Computed values

* Ru1 Si1 Zr1 (space group P-62m): PBEsol electronic DOS in a window of about ±0.2 eV centered on the Fermi energy 0.439 states/eV per atom
* Cu1 H2 Li1 (space group R-3m), initial symmetry C2/m: LDA (remark: doubtful: it includes the strain energy of another functional's geometry) formation energy from the elements -0.2 eV atom⁻¹
* rock-salt ZnO (space group Fm-3m): rigid-ion Morse (force field) E − EWZ -57.01 meV per atom
* ordered Mg0.5Cd0.5Te (space group P-4m2): PET-OMat-S (machine-learned potential) volume 35 Å³/atom